crystal  system  functional  remark  result
reaction chd* → cyclo[CH2CHCHCHCHCH]* + H* on Ru(0001) precovered with 1.3 cod per nm²  1.59 nm² cell, chd: 1,3-cyclohexadiene, cod: 1,5-cyclooctadiene  harmonic transition-state theory on optB88-vdW//rev-vdW-DF2  the same calculation in rev-vdW-DF2 missed its lab check on clean surfaces' barriers; any barrier to entering the layer is left out; may be too fast, as any rise to the separated fragments isn't counted  log10 of the probability of reaction per impinging gas molecule at 300 °C, provided the layer does not block it 0.0
hfac (hexafluoroacetylacetonate) H-loss step Rh(hfac)(CO)₂* → Rh(CF₃C(O)CC(CF₃)O)(CO)₂* + H* on Rh(111) precovered with 23.5 B per nm²  1.57 nm² cell, hfac: hexafluoroacetylacetonate  harmonic transition-state theory on RPBE//rev-vdW-DF2  the layer has a lower arrangement that the search missed; the barrier may be too high, as the path starts above the reactants' lowest state; the surface itself rearranges; the layer rearranges into a higher form than its reference, and a lower one may exist; the search may have missed a lower arrangement of the layer; only an estimate, as no saddle converged; may be too fast, as any rise to the separated fragments isn't counted  log10 of the reactive sticking probability at 300 °C -12.7